{"formula": "C6H7NTe3", "sg": "P21/m", "xc": "rVV10", "remark": "doubtful: the gap is so narrow that the bands may be crossed or inverted", "computed VBM–CBM gap [eV]": 0.06}
{"formula": "KLaSn2O6", "sg": "I-42m", "case": "+1% biaxial strain in the (001) plane", "xc": "DFT (PBEsol)", "computed VBM–CBM gap [eV]": 1.56}
{"formula": "Cd4Zn2S3Te3", "sg": "Cm", "case": "+1% biaxial strain in the (001) plane, other dimensions held", "xc": "GW (G0W0 from r2SCAN)", "computed VBM–CBM gap [eV]": 1.13}
{"formula": "Be4Zn2Se5Te", "sg": "P3m1", "case": "+1% biaxial strain in the (0001) plane", "xc": "GW (G0W0 from HSE06)", "computed VBM–CBM gap [eV]": 3.48}